trigonal Hf2NbS3Te3 (P3m1, No. 156), (0001) plane strained biaxially by -3% by rev-vdW-DF2 (remark: doubtful) => E_strained − E_unstrained 17.83 meV atom⁻¹
trigonal Y3AgCd2 (P-3m1, No. 164) by r2SCAN => mean atomic volume 25.3 Å³ per atom
Ti4TaC5 (I4/m), on the lattice of Zr4TaC5 by PBEsol => electronic density of states near the Fermi level (within about 0.2 eV) 0.269 states/eV per atom, VRH shear modulus G 113.9 GPa, Hill Young's modulus EH 255.6 GPa, elastic stiffness constant C11 239.2 GPa, elastic stiffness constant C12 33.29 GPa, elastic stiffness constant C13 63.58 GPa
tetragonal CoNiP (P4/nmm, No. 129) by TM => electronic density of states near the Fermi level (within about 0.2 eV) 0.188 states/eV per atom